First-principles data

[r2SCAN with half a core hole] amorphous InZnO_x (In/Zn = 2/1), O atom (neighbours Zn at 1.97 Å (which has 4 O), Zn at 2.02 Å (5 O), In at 2.13 Å (6 O), In at 2.17 Å (6 O)), defect-free quenched configuration #5, spectral broadening 1 eV, measured ZnO peak used as the energy calibration standard (remark: such values missed their lab check; a learned potential made the glass): oxygen K-edge XAS onset (0.25 Mb cross-section threshold) = 531.99 eV, O K-edge XAS centroid (528–548 eV) = 538.75 eV, energy position of peak 1 of 2 in the O K-edge X-ray absorption near-edge structure = 536.5 eV, E_peak (O K-edge XAS, 2nd of 2 peaks) = 541.7 eV
[LAK with a full core hole on r2SCAN geometries] amorphous GaZnO_x (Ga/Zn = 1/1), O atom (of a hydroxyl; neighbours Zn at 2.05 Å (which has 4 O), Ga at 2.08 Å (5 O), Zn at 2.15 Å (4 O); H at 0.978 Å; 0.98 Å from the defect) at interstitial H (charge +1; as a hydroxyl; nearest metals Zn at 2.4 Å, Ga at 2.4 Å, Zn at 2.4 Å, Ga at 2.6 Å and Zn at 3.0 Å), 1 eV line broadening, absolute energy scale set by the measured peak of ZnO (remark: such values missed their lab check; a learned potential made the glass): oxygen K-edge XAS onset (0.25 Mb cross-section threshold) = 533.95 eV, O K-edge XAS centroid (528–548 eV) = 539.13 eV, photon energy hν of the single maximum in the O K-edge photoabsorption cross-section = 536.6 eV
[r2SCAN with a full core hole] amorphous In-Ga oxide (In:Ga = 1:2), O atom (of a hydroxyl; neighbours Ga at 1.92 Å (which has 5 O), Ga at 2.04 Å (5 O); H at 0.973 Å; 0.97 Å from the defect) at interstitial H (charge +1; as a hydroxyl; nearest metals Ga at 2.4 Å, Ga at 2.4 Å, Ga at 2.7 Å, Ga at 2.8 Å and Ga at 3.0 Å), 1 eV broadening, energy scale calibrated to ZnO's measured peak (remark: such values missed their lab check; a learned potential made the glass; includes a lasting rearrangement of the glass): oxygen K-edge XAS onset (0.25 Mb cross-section threshold) = 534.00 eV, O K-edge XAS centroid (528–548 eV) = 539.61 eV, energy position of peak 1 of 2 in the O K-edge X-ray absorption near-edge structure = 536.7 eV, E_peak (O K-edge XAS, 2nd of 2 peaks) = 540.5 eV
[r2SCAN with a full core hole] amorphous In-Ga oxide (In:Ga = 2:1), O atom (neighbours In at 2.12 Å (which has 6 O), In at 2.16 Å (5 O), In at 2.20 Å (7 O), In at 2.27 Å (6 O)), defect-free, quenched sample 2, 1 eV broadening, energy scale calibrated to ZnO's measured peak (remark: such values missed their lab check; a learned potential made the glass): oxygen K-edge XAS onset (0.25 Mb cross-section threshold) = 531.65 eV, O K-edge XAS centroid (528–548 eV) = 538.52 eV, energy position of peak 1 of 3 in the O K-edge X-ray absorption near-edge structure = 533.3 eV, E_peak (O K-edge XAS, 2nd of 3 peaks) = 538.2 eV, energy of the 3rd of 3 peaks in the O K-edge XAS spectrum = 545.6 eV
[LAK with a full core hole on r2SCAN geometries] amorphous InGaZnO4 of low density (5.24 g/cm³), O atom (of a hydroxyl; neighbours Ga at 1.94 Å (which has 5 O), In at 2.31 Å (6 O); H at 0.968 Å; 0.97 Å from the defect) at interstitial H (charge +1; as a hydroxyl; nearest metals Ga at 2.4 Å, Ga at 2.6 Å, In at 2.8 Å, In at 3.1 Å and Zn at 3.3 Å), 1 eV broadening, energy scale calibrated to ZnO's measured peak (remark: such values missed their lab check; a learned potential made the glass; includes a lasting rearrangement of the glass): oxygen K-edge XAS onset (0.25 Mb cross-section threshold) = 533.16 eV, O K-edge XAS centroid (528–548 eV) = 539.24 eV, energy position of peak 1 of 4 in the O K-edge X-ray absorption near-edge structure = 535.1 eV, E_peak (O K-edge XAS, 2nd of 4 peaks) = 537.6 eV, energy of the 3rd of 4 peaks in the O K-edge XAS spectrum = 540.7 eV, X-ray absorption peak energy Ep (O K edge, 4th of 4 peaks) = 545.3 eV
[r2SCAN with half a core hole] amorphous In-Ga-Zn-O (In:Ga:Zn = 1:4:1), O atom (neighbours Ga at 1.87 Å (which has 4 O), Zn at 2.02 Å (4 O), Ga at 2.15 Å (5 O), Zn at 2.20 Å (4 O)), defect-free quenched configuration #4, spectral broadening 1 eV, measured ZnO peak used as the energy calibration standard (remark: such values missed their lab check; a learned potential made the glass): oxygen K-edge XAS onset (0.25 Mb cross-section threshold) = 532.21 eV, O K-edge XAS centroid (528–548 eV) = 538.76 eV, energy position of peak 1 of 2 in the O K-edge X-ray absorption near-edge structure = 534.4 eV, E_peak (O K-edge XAS, 2nd of 2 peaks) = 540.1 eV
[r2SCAN with half a core hole] amorphous InGaO_x (In/Ga = 1/1), O atom (of a hydroxyl; neighbours Ga at 1.89 Å (which has 4 O), In at 2.16 Å (5 O), In at 2.61 Å (6 O); H at 1.040 Å; 1.04 Å from the defect) at interstitial H (charge +1; as a hydroxyl; nearest metals Ga at 2.4 Å, Ga at 2.7 Å, In at 2.8 Å, In at 2.8 Å and In at 2.8 Å), 1 eV line broadening, absolute energy scale set by the measured peak of ZnO (remark: such values missed their lab check; a learned potential made the glass): oxygen K-edge XAS onset (0.25 Mb cross-section threshold) = 533.33 eV, O K-edge XAS centroid (528–548 eV) = 540.39 eV, energy position of peak 1 of 2 in the O K-edge X-ray absorption near-edge structure = 534.5 eV, E_peak (O K-edge XAS, 2nd of 2 peaks) = 542.5 eV
[r2SCAN with a full core hole] amorphous-phase Ga₂O₃, O atom (neighbours Ga at 1.82 Å (which has 4 O), Ga at 1.91 Å (4 O), Ga at 2.00 Å (5 O)), defect-free quenched configuration #5, spectral broadening 1 eV, measured ZnO peak used as the energy calibration standard (remark: such values missed their lab check; a learned potential made the glass): oxygen K-edge XAS onset (0.25 Mb cross-section threshold) = 532.37 eV, O K-edge XAS centroid (528–548 eV) = 538.92 eV, energy position of peak 1 of 3 in the O K-edge X-ray absorption near-edge structure = 534.0 eV, E_peak (O K-edge XAS, 2nd of 3 peaks) = 537.9 eV, energy of the 3rd of 3 peaks in the O K-edge XAS spectrum = 542.4 eV